Computed values

Task: estimate the r2SCAN+rVV10 result for a B atom (bonded to 3 Cl, and to N of the surface) of intact adsorbed BCl3 on (10-10)-oriented AlN whose outermost Al atoms each carry one NH$_{2}$ and whose outermost N atoms each carry one H (coverage 1.08 per nm²).
Answer: shortest bond length B-Cl 1.83 Å, longest bond length B-Cl 1.87 Å, bond length B-N (to the surface) 1.58 Å and height above the adsorbate-free surface's top heavy atom 1.4 Å